Computed values

| formula | case | theory | remark | log10 of the uptake rate on Mo(110) over that on SiO2 (250 °C) |
|---|---|---|---|---|
| bare Mo(110) as against amorphous SiO2 with 4.1 × 10¹⁴ OH/cm² | initial uptake of MoO2Cl2 after the inhibitor bis(dimethylamino)dimethylsilane (100 Pa; a layer with a one-molecule gap in each cell wherever it stays), precursor at 10 Pa | transition-state theory on rev-vdW-DF2//r2SCAN+rVV10 (no better than guessing on published processes) | this method missed its lab check on sticking probabilities; first steps on ideal surfaces, not a film's selectivity; one patch of a glass that a learned potential made; the slab has a lower form; this approach missed its lab check on selectivity; uptake on Mo(110) is rough | 7.4 |